| Formula | Case | Method | Remark | Result |
|---|---|---|---|---|
| reaction Ru(EtCp)2* → Ru(cyclo[C(CHCH3)CHCHCHCH])(EtCp)* + H* on Ru(0001) precovered with 10.1 H per nm² | 1.59 nm² cell | rev-vdW-DF2 | this method missed its lab check on clean surfaces' barriers; the search may have missed a lower arrangement of the layer | reaction barrier measured from the adsorbed reactant 0.51 eV; ΔΔE_TS (covered − clean, each vs. gas phase) 0.32 eV |
| the reaction CCHCO* → CHC* + CO* on Mo(110) | - | harmonic transition-state theory on rev-vdW-DF2 | this method missed its lab check on barriers | log10(k_1/s⁻¹), forward step, T = 200 °C 6.1; log10(k_1/s⁻¹), forward step, T = 300 °C 7.4; log10(k_1/s⁻¹), forward step, T = 400 °C 8.3; log10 of the reverse rate coefficient in s⁻¹ per surface site at 300 °C, for unit coverages of the reacting species 0.7 |